{"compound": "Al6As5Sb", "space_group": "No. 21", "method": "hybrid DFT (HSE06)", "calculated largest eigenvalue gap in the neighborhood of the Fermi level [eV]": 1.859, "calculated E_gap (HOMO-LUMO) [eV]": 1.859}
{"compound": "Cd4SSeTe2", "space_group": "No. 38", "system": "bromine at the selenium position (Br_Se), 1 in 4", "method": "DFT (r2SCAN)", "lattice parameter along the a axis [Å]": 4.494, "b [Å]": 8.982, "unit-cell parameter c [Å]": 12.51, "⟨d_NN⟩ (dopant site, 4-fold coordination) [Å]": 2.948, "ΔV_atom/V_atom [%]": 1.929}
{"compound": "FePd3Pt", "space_group": "No. 8", "method": "MACE-MPA-0 (machine-learned potential)", "modulus of rigidity (Hill average) [GPa]": 65.15, "E_VRH [GPa]": 174.7, "highest zone-center phonon frequency of the computed cell [cm^-1]": 194.0, "FePt4–FePd4 mixing energy (I4/m endmembers as reference) [meV per atom]": -7.939, "ν_H": 0.341, "longitudinal sound speed in the polycrystalline material [km s⁻¹]": 4.611}
{"compound": "L10 MnAl", "system": "chromium at the aluminum position (Cr_Al), 1 in 16", "method": "DFT (PBEsol)", "remark": "doubtful", "substitutional energy [eV]": 0.8}
{"compound": "CaPtAl", "space_group": "No. 129", "method": "HSEsol", "electronic DOS in a window of about ±0.4 eV centered on the Fermi energy [states/eV per atom]": 0.379}
{"compound": "BeGePAs", "space_group": "No. 9", "system": "carbon at the phosphorus position (C_P), 1 in 8", "method": "MACE-MPA-0+D3(BJ) (machine-learned potential)", "substitutional energy [eV]": 2.5}
{"compound": "Ba2CuGa3Al4", "space_group": "No. 115", "system": "neutral barium vacancy defect (Vac_Ba), 30-atom cell, from the pure elements", "method": "optB88-vdW", "remark": "doubtful: it includes the strain energy of another functional's geometry", "E_f [eV]": 3.1}
{"compound": "MgHf12Al3", "space_group": "No. 123", "method": "MGGAC", "electronic DOS in a window of about ±0.4 eV centered on the Fermi energy [states/eV per atom]": 0.798}
{"compound": "Rh4Al", "space_group": "No. 87", "system": "(1 1 0) slab, 12.6 Å film", "method": "HISS", "electronic DOS in a window of about ±0.2 eV centered on the Fermi energy [states/eV per atom]": 0.473}
{"compound": "La2RuNi3As4", "space_group": "No. 21", "system": "phosphorus at the arsenic position (P_As) (site 2 of 3), 1 in 12", "method": "DFT (r2SCAN)", "lattice parameter along the a axis [Å]": 5.973, "b [Å]": 5.971, "unit-cell parameter c [Å]": 9.657, "⟨d_NN⟩ (dopant site, 4-fold coordination) [Å]": 2.291, "ΔV_atom/V_atom [%]": -0.680}
{"compound": "MnCo2Sn", "space_group": "Fm-3m", "system": "Cu substituting for Sn, 1 in 8", "method": "DFT (r2SCAN)", "electronic DOS in a window of about ±0.4 eV centered on the Fermi energy [states/eV per atom]": 0.596, "near-E_F spin polarization [%]": -10.59, "total magnetic moment per cell [μB]": 43.19, "maximum spin magnetic moment on a single atom [μB]": 3.498}
{"compound": "La4PdZn", "space_group": "No. 124", "system": "(1 0 1) slab, 4.7 Å film", "method": "DFT (r2SCAN)", "vacuum work function [eV]": 2.8}
{"compound": "Al2SSe2", "space_group": "I41md", "system": "Te substituting for S, 1 in 6", "method": "r²SCAN+rVV10", "substitutional energy [eV]": 1.0}
{"compound": "Ta2Cr3Fe", "space_group": "R-3m", "method": "AM05", "remark": "doubtful: it includes the strain energy of another functional's geometry", "E_f [eV atom⁻¹]": -0.1}
{"compound": "MgYAuAg", "system": "thin film exposing the (110) face, about 7 Å thick, with Cu for the outermost Ag", "method": "hybrid DFT (HSE06)", "vacuum work function [eV]": 3.1}
{"compound": "CuInW2O8", "space_group": "No. 3", "system": "neutral oxygen vacancy defect (Vac_O) (site 2 of 4), 24-atom cell, from the pure elements", "method": "MS1", "remark": "doubtful: it includes the strain energy of another functional's geometry", "E_f [eV]": 4.7}
{"compound": "MgCdS2", "space_group": "Pmmn", "system": "(010) surface, 13.2 Å film", "method": "MS2", "electron affinity χ [eV]": 3.8}
{"compound": "PdAu8", "space_group": "No. 139", "system": "(1 1 0) slab, 18.2 Å film", "method": "SOGGA", "vacuum work function [eV]": 5.2}
{"compound": "Mg2HgS3", "space_group": "No. 43", "method": "DFT (PBEsol)", "modulus of rigidity (Hill average) [GPa]": 17.19, "E_VRH [GPa]": 46.94, "ν_H": 0.365}
{"compound": "CaSi2O5", "space_group": "P-1", "system": "B substituting for Si (site 2 of 5), 1 in 8", "method": "r²SCAN+D3(BJ)-ATM", "calculated largest eigenvalue gap in the neighborhood of the Fermi level [eV]": 4.166, "calculated E_gap (HOMO-LUMO) [eV]": 1.474}
{"compound": "Nb5B2As", "space_group": "Fmmm", "system": "neutral B-on-As antisite, 32-atom cell", "method": "DFT (r2SCAN)", "electronic DOS in a window of about ±0.4 eV centered on the Fermi energy [states/eV per atom]": 0.308}
{"compound": "Cs2RhF4Cl2", "space_group": "No. 139", "system": "neutral cesium vacancy defect (Vac_Cs), 36-atom cell", "method": "DFT (r2SCAN)", "mean outward relaxation of the nearest neighbours around the defect [Å]": 0.085, "largest host-atom relaxation distance [Å]": 0.345}
{"compound": "Hf5CuSb3", "space_group": "No. 193", "system": "bismuth at the antimony position (Bi_Sb), 1 in 12", "method": "BEEF-vdW", "remark": "doubtful: it includes the strain energy of another functional's geometry", "substitutional energy [eV]": 1.1}
{"compound": "Ti2Co2Cu2GaAl", "space_group": "No. 115", "system": "neutral titanium vacancy defect (Vac_Ti) (site 1 of 2), 32-atom cell, from the pure elements", "method": "hybrid DFT (HSE06)", "remark": "doubtful: it includes the strain energy of another functional's geometry", "E_f [eV]": 1.3}
{"compound": "Ag4Cl2IBr", "space_group": "No. 82", "method": "GFN1-xTB (tight binding)", "longitudinal sound speed in the polycrystalline material [km s⁻¹]": 3.148, "speed of sound (shear waves, polycrystal) [km s⁻¹]": 1.138, "θ_D^el [K]": 122.9}
{"compound": "chalcopyrite ZnGeP2", "space_group": "I-42d", "system": "As substituting for Zn, 1 in 8", "method": "hybrid DFT (HSE06)", "calculated E_gap (HOMO-LUMO) [eV]": 0.000}
{"compound": "ScZr8", "space_group": "No. 191", "system": "(10-10) slab, 7.4 Å film", "method": "PET-MAD-S 1.6 (machine-learned potential)", "specific surface energy [J/m2]": 2.0}
{"compound": "Li3AcAsP", "space_group": "No. 12", "method": "DFT (r2SCAN)", "hole effective mass (harmonic mean over directions) [mₑ]": 0.400, "modulus of rigidity (Hill average) [GPa]": 40.63, "E_VRH [GPa]": 97.08, "Li3AcP2–Li3AcAs2 mixing energy (P-3m1 endmembers as reference) [meV per atom]": 2.190, "ν_H": 0.195, "longitudinal sound speed in the polycrystalline material [km s⁻¹]": 4.658}
{"compound": "ZrFeOs2B2", "space_group": "No. 65", "method": "WC", "remark": "doubtful: it includes the strain energy of another functional's geometry", "ZrFe3B2–ZrOs3B2 mixing energy (P6/mmm endmembers as reference) [meV per atom]": -9.361}
{"compound": "Ti5NbAl6", "space_group": "No. 71", "method": "PET-OMat-S (machine-learned potential)", "E_f [eV atom⁻¹]": -0.4}
{"compound": "Pt12Pd3Ga", "space_group": "P4/mmm", "system": "neutral Pd vacancy (site 2 of 2), 32-atom cell", "method": "DFT (r2SCAN)", "electronic DOS in a window of about ±0.4 eV centered on the Fermi energy [states/eV per atom]": 1.157}
{"compound": "Pb6Se5Te", "space_group": "No. 12", "system": "(0 1 0) slab, 13.1 Å film", "method": "hybrid DFT (HSE06)", "ionisation energy [eV]": 5.0}